Calculated properties

[r2SCAN+rVV10] Fe-doped antipolar orthorhombic Pbca ZrO₂ with 6.25% Fe on the cation sites and 1.56% charge-compensating O vacancies on the O sites, fully relaxed, single Zr₃₀Fe₂O₆₃ SQS: volume per cation = 33.48 Å^3, total magnetic moment of the cell (spin only, ferromagnetic initialization) = 10 μB
[r2SCAN+rVV10] amorphous Al₂O₃ surface with an OH density of 7.2 nm⁻², reaction [CH3O3S]* + MoO2Cl2 → Cl* + [CH3O3S]MoO2Cl at a full inhibitor layer of methanesulfonic acid (bound by MeSO3H + OH* → CH3SO3* + H2O; 3.6 per nm²), less one molecule per cell,, A = 1.11 nm² per cell (remark: one patch of a glass that a learned potential made; the slab has a lower form): net Bader charge of the reacting Al atom at the TS = 2.57 e, net Bader charge of the reacting O atom at the TS = -1.40 e, net Bader charge of the reacting Mo atom at the TS = 2.53 e, net Bader charge of the reacting Cl atom at the TS = -0.69 e
[DFT-HSE06] 4H-carborundum, In-on-Si substitution, ground-state structure at each charge state q (remark: not checked against measurements): ΔE_f (q = 0) at a hydrostatic volume change ΔV/V_0 = -1.5% = 226 meV, ΔE_f (q = 0) at a hydrostatic volume change ΔV/V_0 = +1.5% = -220 meV, change in defect formation energy at -2% biaxial strain in the (001) plane for charge state 0 = 471 meV, change in defect formation energy at +2% biaxial strain in the (001) plane for charge state 0 = -484 meV, change in defect formation energy at -1% strain under uniaxial stress along [100] for charge state 0, most favorable orientation = 56 meV, change in defect formation energy at +1% strain under uniaxial stress along [100] for charge state 0, most favorable orientation = -136 meV
[DFT-PBEsol] β-Si3N4(0001) with 6.0 NH2 and 6.0 NH per nm², band of the N-H stretch of hydrogen-bonded NH bonded to two Si (one mode per cell) at the reacting site after the step N-H* + SiMe3Cl → N-SiMe3* + HCl, 1.5 nm² cell (remark: such values missed their lab check in r2SCAN+rVV10; the product may have lower forms): harmonic normal-mode frequency = 3058 cm⁻¹
[DFT-HSE06] InGaZnO4 [P2/m], vacancy of O, with its cations ordered, in its lowest form at each charge (remark: not checked against measurements): trace of the relaxation volume tensor for q = +2, E_F at the VBM = 9.0 Å^3, defect relaxation volume in charge state +2 at E_F = E_CBM = 16.4 Å^3, strain derivative of the defect formation energy, dE_f/dε, for biaxial tension in the (001) plane, q = +2, E_F at the VBM = 118 meV/%, strain derivative of the defect formation energy under uniaxial tension along [100], charge state +2, Fermi level at the VBM = 3 meV/%
[B3LYP-D4/C-PCM] the aqueous oxidation of the Si-H bond of Si(OSiH3)3-H (a cluster model of silicon's native oxide) by HO2⁻, 3 further explicit waters, etchant at 1 mol/L, multistep oxidation (remark: this method missed its lab check): Gibbs free energy rise ΔG (25 °C, between the two barrier-defining points of ωB97M-V) = 41.4 kJ mol⁻¹
[DFT-r2SCAN] monoclinic hafnium(IV) oxide [P2₁/c], oxygen divacancy (V(O)–V(O)), ground-state structure at each charge state q (remark: the pair may not be bound; not checked against measurements): trap level E_t − E_v (2+/1+) = 2.82 eV, dε(+2/+1)/dP, referenced to the VBM = -12 meV/GPa, pressure coefficient of the energy separation from the (+2/+1) level up to the CBM = 18 meV/GPa
[PBE0-D3(BJ)] gaseous MoOF3: total dipole moment = 1.32 D, HOMO energy = -7.37 eV, calculated frontier orbital energy gap = 3.67 eV, zero-point vibrational energy = 23.7 kJ mol⁻¹, molar entropy in the standard state at 298 K = 350 J/(mol K)
[CCSD(T)//ωB97X-D3(BJ)] the gas-phase dissociative electron attachment e⁻ + CH3CCl3 → CH3CCl2 + Cl⁻, parent molecule: 1,1,1-trichloroethane (remark: not checked against measurements): thermodynamic threshold energy at 0 K = -0.39 eV
[HSE06-D3(BJ)//r2SCAN+rVV10] Si(100)-2×1 with the dangling bond of every dimer atom saturated by one Cl, etch step (*Si)2(*SiCl)SnCl + HCl(g) → (*Si)2SnCl2 + *SiHCl (HCl breaking the Sn-Si dimer bond; Sn in place of the reacting Si atom), simulation cell of 1.18 nm² (remark: not checked against measurements): binding energy of the reactant to the surface (negative if bound) = -0.21 eV, ΔE (separated reactants → product) = 0.20 eV
[PW6B95-D3(BJ)//ωB97X-D3(BJ)] gas-phase reaction Nb(CH₃)₃Cl₂ + HCl → Nb(CH₃)₂Cl₃ + CH₄ (remark: the same calculation in ωB97M-V missed its lab check on transition metals' reaction enthalpies): 298 K reaction enthalpy = -157.2 kJ mol⁻¹
[vdW-DF2] benzotriazole adsorbed on Ir(111), with a quarter layer of O in fcc hollows (2×2), coverage 0.98 per nm², intact: shortest bond from adsorbate N to surface Ir = 2.14 Å
[DFT-HSE06] monoclinic hafnium zirconate [Pc], interstitial In, ordered phase of the alloy, lowest-energy point on the hopping path (remark: a rival form or path lies close; not checked against measurements): minimum principal component of the elastic dipole tensor, charge state +1, Fermi level at the valence band maximum (positive for expansion) = 20.2 eV, intermediate principal value of the force dipole tensor (elastic dipole, positive for dilation of the crystal) in the +1 charge state, E_F at the valence band top = 28.7 eV, most positive principal value of the elastic dipole tensor for charge state +1, Fermi level pinned at the VBM (positive for an expansive defect) = 33.8 eV
[PBE0-D3(BJ)] gaseous RhF3: shortest Rh-F distance, centre to ligand = 1.810 Å, longest Rh–F distance from central atom to ligand = 1.845 Å, IAO partial charge of the central Rh atom = 1.44 e, Bader charge of the central Rh atom = 1.58 e
[optB88-vdW//rev-vdW-DF2] CHC(CH)NCH adsorbed on Si-terminated CoSi2(111) (remark: the same calculation in rev-vdW-DF2 missed its lab check): formation energy E_f with respect to gaseous CH₄, NH₃ and H₂ = 5.90 eV
[HSE06 + Boltzmann transport with a constant relaxation time] Ni2SnP [Pnma], r2SCAN structure, axes b < c < a (remark: the same calculation in r2SCAN missed its lab check on Hall coefficients for a constant mean free path; so anisotropic that a polycrystal's value can lie far from the mean): ordinary R_H at 295 K (H ∥ a, low-field limit, negative if electron-like) = 3.12 ×10⁻¹⁰ m³/C, ordinary R_H (B ∥ b, B → 0, 295 K) = -0.629 ×10⁻¹⁰ m³/C, ordinary part of the weak-field Hall coefficient at 295 K for H//c (R_H < 0 if electron-like) = 1.53 ×10⁻¹⁰ m³/C, direction-averaged ordinary low-field Hall coefficient R_H at 295 K (negative for electrons) = 1.34 ×10⁻¹⁰ m³/C
[DD-PBE0 on HSE06 geometries] gallium mononitride, O-vacancy pair (O(N)–V(Ga)), charge 0, spin 1, about Cs symmetry, nucleus: O with 3 Ga at 1.90 to 1.91 Å, part of the defect, 3.61 Å from the atom with the most spin (remark: the ground state is unsure): isotropic part of the ¹⁷O hyperfine tensor = 0.71 MHz, A_dip(¹⁷O) (A∥ = A_iso + 2A_dip) = -0.26 MHz, ¹⁷O quadrupole coupling constant = 5.76 MHz, atomic spin population (Voronoi partitioning) = 0.002 electrons
[r2SCAN+rVV10] AlEt3 adsorbed on bare NiAl(110), coverage 1.08 per nm², intact: surface preparation energy (distortion to the adsorption geometry) = 0.21 eV, adsorbate deformation energy = 1.61 eV, interaction energy of the strained adsorbate and surface in the distortion/interaction analysis = -3.16 eV, E_ads,nl (nonlocal dispersion part of the adsorption energy) = -0.60 eV
[B2GP-PLYP-D3(BJ)//ωB97X-D3(BJ)] the gas-phase dissociative ionization e⁻ + IrHCl3 → IrHCl2 + Cl⁺ + 2 e⁻ (remark: not checked against measurements): thermodynamic threshold energy at 0 K = 15.33 eV
[LAK ΔSCF on r2SCAN geometries] amorphous indium-zinc oxide (2:1 In:Zn), O atom (neighbours In at 2.11 Å (which has 6 O), In at 2.20 Å (6 O), In at 2.22 Å (6 O), In at 2.58 Å (4 O); 2.79 Å from the defect) at an O vacancy holding one H (charge +1; as H on metal; the missing O was bonded to 3 In; nearest metals In at 2.0 Å, In at 2.1 Å, In at 2.8 Å, In at 3.3 Å and In at 3.7 Å) (remark: not checked against measurements; a learned potential made the glass; without the cell's charged background, about 0.2 eV higher per unit of positive charge): O 1s chemical shift in binding energy, referenced to the average of all O sites in the defect-free film = 0.05 eV
[rev-vdW-DF2 on r2SCAN+rVV10 geometries] one In atom on free-standing graphene with a divacancy whose 4 rim atoms are alternately substituted by N and O (remark: not checked against measurements): barrier to cross the sheet from its landing position = 2.30 eV
[r2SCAN ΔSCF on r2SCAN+rVV10 geometries] (2×2)-O/Ru(0001) (0.25 ML, hcp hollow), Cl atom (bonded to 2 Ru of the surface) of reacted MoO2Cl2 (split into ClMoO2 (on O and Ru) and Cl (on Ru)), surface concentration Γ = 0.99 nm⁻² (remark: its lab check passed, but had no case like this; other products may be lower): Cl 2p3/2 binding energy (referenced to the Fermi level, calibrated to one measured line) = 198.25 eV
[ωB97M-V/SMD//B3LYP-D4] Si-Si bond-breaking attack of HF₂⁻(aq) on the SiH(SiH₃)(OH)-SiH₃ cluster model of silicon, 3 additional explicit water molecules, 1 M etchant, associative mechanism (remark: this method missed its lab check): E_el(reactant complex) − E_el(separated reactants) = -34.8 kJ mol⁻¹, electronic energy of TS1 (Si–F bond formation and 2 H transfers) relative to the separated reactants = -5.8 kJ mol⁻¹, relative electronic energy of the first intermediate (adduct, separated reactants = 0) = -28.1 kJ mol⁻¹, TS2 electronic energy referenced to the free reactants (Si-Si bond-breaking step) = -5.0 kJ mol⁻¹, electronic energy of the second intermediate (bond cleaved, new group on the central atom) relative to the separated reactants = -2.9 kJ mol⁻¹, TS3 electronic energy relative to the sum of the isolated reactant energies (2-fold H transfer) = 7.8 kJ mol⁻¹
[DFT (LDA)] w-GaN:Lu with Lu at 16.7% of cation sites, biaxially strained (-2%) (0001) film, single Ga₄₀Lu₈N₄₈ SQS, coherent polarization reversal through the layered hexagonal phase (remark: the same calculation in r2SCAN+rVV10 missed its lab check; real films switch at far lower fields): forward intrinsic coercive field (maximum-slope estimate from the switching path) = 47.1 MV/cm, intrinsic coercive field for backward switching, from the steepest slope of the energy path = 46.0 MV/cm
[scalar-relativistic r2SCAN] an isolated pair of neutral C and Xe atoms, lowest electronic state found, classical scattering by the repulsive part of the potential, C striking Xe at rest, by laboratory energy (remark: not checked against measurements): cross-section for nuclear stopping at an energy of 109 eV = 53.5 eV Å², cross-section for nuclear stopping at an energy of 327 eV = 88.5 eV Å², cross-section for nuclear stopping at an energy of 1091 eV = 136 eV Å², cross-section for nuclear stopping at an energy of 3274 eV = 175 eV Å²
[r2SCAN-D4//ωB97X-D3(BJ)] dissociative electron attachment to gas-phase WCl₂Br₃ yielding Cl⁻ and WClBr₃ (remark: not checked against measurements): thermodynamic threshold energy at 0 K = -0.73 eV
[BEEF-vdW on rescaled rev-vdW-DF2 geometries] Al in place of one Pd atom 3.9 Å below the Pd(100) surface (remark: the same calculation in rev-vdW-DF2 missed its lab check on pure metals): Al-for-Pd substitution energy vs. solid aluminum and palladium = -2.73 eV
[ωB97M-V/SMD//B3LYP-D4 with no outer waters] substitution of C₂H₃N for H₂O in aqueous [Zn(H₂O)₆]²⁺ to form [Zn(C₂H₃N)(H₂O)₅]²⁺, ligand, in any protonation state: acetonitrile (remark: this method missed its lab check; the method's mean absolute error on like measurements is 8.1 log units): binding constant expressed as log10 K at 25 °C = -0.6, standard molar Gibbs energy of reaction at 25 °C = 3.3 kJ mol⁻¹
[harmonic transition-state theory on r2SCAN+rVV10//rev-vdW-DF2] HCl* dissociation into Cl* and H* on N-covered Mo(110) (8.0 N atoms nm⁻²), in-plane cell area 1.12 nm² (remark: the same calculation in rev-vdW-DF2 missed its lab check on clean surfaces' barriers; any barrier to entering the layer is left out): log10 of the unblocked reaction probability per gas-surface encounter at 300 °C (no blocking by the layer) = -3.5
[rev-vdW-DF2] OSiO adsorbed on the Al/Rh termination of RhAl(110): net charge of the adsorbed species by Bader analysis = -1.01 e, ΔΦ upon adsorption (1 adsorbate per 1.01 nm²) = 0.45 eV, highest harmonic vibrational frequency of the adsorbate = 1000 cm⁻¹
[r2SCAN + Boltzmann transport with a constant mean free path] Chevrel-phase LuMo₆Se₈, r2SCAN-optimized geometry (remark: not checked against measurements): three-axis-averaged transverse orbital Δρ/ρ(0) at Bℓ = 100 T nm (ℓ the mean free path) = 1.6 %, three-axis-averaged transverse orbital Δρ/ρ(0) at Bℓ = 1000 T nm (ℓ the mean free path) = 41 %, three-axis-averaged longitudinal orbital magnetoresistance at Bλ = 100 T·nm = 0.74 %, three-axis-averaged longitudinal orbital magnetoresistance at Bλ = 1000 T·nm = 26 %
[ωB97X-D3(BJ)] gaseous RuH, name: ruthenium monohydride: net atomic charge of ruthenium in the Hirshfeld scheme = 0.15 e, net atomic charge of hydrogen in the Hirshfeld scheme = -0.15 e, Hirshfeld spin density on Ru = 3.00, Hirshfeld spin density on H = 0.00